{"formula": "monoclinic HfO2", "sg": "P21/c", "case": "Os_Hf, M_tot = 2 μ_B at q = +2, M_tot = 3 μ_B at q = +1", "xc": "r²SCAN", "remark": "a lower electronic state was found; such values missed their lab check", "emission linewidth at 0 K for electron capture by the +2 charge state [eV]": 0.54}